Computed values

Crystal  System  Theory  Remark  Bader charge of the Hf atom [e]  Total Bader charge of the ligands [e]  Outward displacement of the Hf atom [Å]  Length of the Hf atom's shortest bond to the surface [Å]  Number of the Hf atom's remaining bonds to the surface
a-HfO₂ surface, F surface density 6.7 nm⁻²  top Hf atom (originally bonded to 5 F and 1 O) carrying 4 hfac (the surface has 4 F fewer), 1.19 nm² cell  r2SCAN+rVV10  a state may be metastable; crowded by its periodic images; one patch of a glass that a learned potential made; the surface is metastable, as it has a lower form  2.79  -3.08  1.06  1.90  2